First-principles data

## (1 0 0)-oriented HfZrNbN$_{3}$ surface (P2$_{1}$/m), 5.6 Å thick film
MACE-MPA-0 (machine-learned potential) results
surface energy: 2.25 J/m²

## (0 1 0)-oriented Ge$_{2}$N$_{2}$O surface (Cmc2$_{1}$), 11.7 Å thick film
GGA-PBE results
surface energy: 1.45 J/m²

## (0 0 1)-oriented perovskite lanthanum rhodate surface, 10.9 Å thick film
GGA-PBEsol results
surface energy: 1.43 J/m²

## (1 1 0)-oriented MoNiSi surface (F$\bar{4}$3m), 9.9 Å thick film
GGA-PBE results
surface energy: 1.74 J/m²

## (11$\bar{2}$0)-oriented silver aluminum sulfide surface (P3m1), 8.7 Å thick film
GGA-PBE results
remark: doubtful: it includes the strain energy of another functional's geometry
surface energy: 0.36 J/m²

## beta-tin Si (I41/amd), (001) surface, 4.6 Å film
r2SCAN meta-GGA results
remark: doubtful: it includes the strain energy of another functional's geometry
surface energy: 0.87 J/m²
lab value: Si (Fd-3m): surface energy 1.24 J/m²

## hexagonal La2O3 (P-3m1), (0001) surface, 12.1 Å film
r2SCAN meta-GGA results
surface energy: 0.80 J/m²

## (1 1 0)-oriented magnesium telluride surface (Fm$\bar{3}$m), 8.4 Å thick film
PET-OMAD-S (machine-learned potential) results
surface energy: 0.50 J/m²

## (10$\bar{1}$0)-oriented HfMnGe surface (P$\bar{6}$2m), 11.3 Å thick film
r2SCAN meta-GGA results
remark: doubtful: it includes the strain energy of another functional's geometry
surface energy: 2.40 J/m²

## HfTiSi2 (Pmn21), (010) surface, 6.6 Å film
GGA-PBEsol results
surface energy: 2.80 J/m²

## 6H-ZnS (P63mc), (10-10) surface, 10.9 Å film
GGA-PBEsol results
surface energy: 0.88 J/m²

## (11$\bar{2}$0)-oriented InGaN$_{2}$ surface (P3m1), 10.0 Å thick film
GGA-PBEsol results
remark: doubtful: it includes the strain energy of another functional's geometry
surface energy: 1.38 J/m²